Computed values

r2SCAN+rVV10 run on PbTe0.486S0.514 (Fm-3m), random solid solution finished: mean nearest neighbour distances (Pb–Te) = 3.21 Å, mean nearest neighbour distances (Pb–S) = 3.04 Å
r2SCAN+U run on Ni0.25Mg0.75MoO4 (P2/c), random solid solution finished: mean nearest neighbour distances (Ni–O) = 2.07 Å, mean nearest neighbour distances (Mg–O) = 2.09 Å
r2SCAN+rVV10 run on Hf0.633Zr0.367S3 (P21/m), random solid solution finished: mean nearest neighbour distances (Hf–S) = 2.62 Å, mean nearest neighbour distances (Zr–S) = 2.64 Å
DFT-r2SCAN run on CuGa0.625B0.375S2 (I-42d), random solid solution finished: mean nearest neighbour distances (Ga–S) = 2.28 Å, mean nearest neighbour distances (B–S) = 1.98 Å
DFT-r2SCAN run on Nb3Te0.5Bi0.5 (Pm-3n), random solid solution finished: mean nearest neighbour distances (Nb–Te) = 2.95 Å, mean nearest neighbour distances (Nb–Bi) = 2.98 Å
DFT-r2SCAN run on Ga0.25Sc0.75TaO4 (P2/c), random alloy finished: mean nearest neighbour distances (Ga–O) = 2.01 Å, mean nearest neighbour distances (Sc–O) = 2.11 Å
r2SCAN+U run on Mg0.5Mn0.5V2O4 (I41/a), random solid solution finished: mean nearest neighbour distances (Mg–O) = 1.98 Å, mean nearest neighbour distances (Mn–O) = 2.03 Å
r2SCAN+rVV10 run on Ga0.933Mn0.067Sb (F-43m), random solid solution finished: mean nearest neighbour distances (Ga–Sb) = 2.64 Å, mean nearest neighbour distances (Mn–Sb) = 2.67 Å
DFT-r2SCAN run on Ba2Sn0.111Zr0.889O4 (I4/mmm), random solid solution finished: mean nearest neighbour distances (Sn–O) = 2.08 Å, mean nearest neighbour distances (Zr–O) = 2.10 Å
r2SCAN+U run on LuNi0.25Rh0.75O3 (P21/c), random alloy finished: mean nearest neighbour distances (Ni–O) = 2.05 Å, mean nearest neighbour distances (Rh–O) = 2.03 Å
DFT-r2SCAN run on La2Sn0.7Zr1.3O7 (Fd-3m), random solid solution finished: mean nearest neighbour distances (Sn–O) = 2.08 Å, mean nearest neighbour distances (Zr–O) = 2.11 Å
DFT-r2SCAN run on Ti0.25Hf0.75P2 (Pnma), random alloy finished: mean nearest neighbour distances (Ti–P) = 2.64 Å, mean nearest neighbour distances (Hf–P) = 2.70 Å
DFT-r2SCAN run on Sr3Al2Sn0.5Si1.5 (Immm), random solid solution finished: mean nearest neighbour distances (Al–Sn) = 2.70 Å, mean nearest neighbour distances (Al–Si) = 2.52 Å
DFT-r2SCAN run on Ca2Ge0.75Si0.25O4 (Pnma), random alloy finished: mean nearest neighbour distances (Ge–O) = 1.77 Å, mean nearest neighbour distances (Si–O) = 1.65 Å
r2SCAN+U run on Ni0.25Fe0.75MoO4 (P2/c), random solid solution finished: mean nearest neighbour distances (Ni–O) = 2.07 Å, mean nearest neighbour distances (Fe–O) = 2.11 Å
DFT-r2SCAN run on Be0.875Zn0.125SiN2 (Pna21), random solid solution finished: mean nearest neighbour distances (Be–N) = 1.78 Å, mean nearest neighbour distances (Zn–N) = 1.96 Å